Simulation summary

According to r2SCAN+rVV10, triclinic CuPt3CrS5 in P-1, No. 2 has an enthalpy of formation of -0.57 eV per atom. At the DFT-r2SCAN level, monoclinic Sr5GeAs2 in P21/c, No. 14 shows an enthalpy of formation of -1.07 eV per atom. At the DFT-r2SCAN level, NaSr3Ti2V2N8 in P4mm shows an enthalpy of formation of -1.36 eV per atom. At the DFT-r2SCAN level, ScGaAl2O6 in Pna21 shows an enthalpy of formation of -3.11 eV per atom. According to DFT-r2SCAN, orthorhombic Ca2ZrO4 in Pbam, No. 55 has an enthalpy of formation of -3.49 eV per atom. According to DFT-r2SCAN, tetragonal Sc2RhIr4AlB2 in P4/mbm, No. 127 has an enthalpy of formation of -1.01 eV per atom. According to r2SCAN+rVV10, GeS4 in P21 has an enthalpy of formation of -0.21 eV per atom. At the DFT-r2SCAN level, Zr5Al2C3 in R-3m shows an enthalpy of formation of -0.81 eV per atom.